Simulation summary

Crystal, System, Theory, Remark, O K-edge absorption cross section at the 1st of 3 peaks [Mb], O K-edge XAS peak cross-section (peak 2 of 3) [Mb], Oxygen K-edge X-ray absorption cross section at peak 3 of 3 [Mb]
non-crystalline InGaZnO4 formed by cooling at 3 kelvin per picosecond, "O atom (neighbours Zn at 1.91 Å (which has 4 O), Zn at 1.97 Å (4 O), In at 2.08 Å (5 O), In at 2.56 Å (6 O)), non-defective cell, melt-quench realization 2, spectrum broadened by 1 eV, photon energies calibrated using the experimental ZnO peak", r²SCAN with half a core hole, not checked against measurements; a learned potential made the glass, 0.95, 0.77, 0.81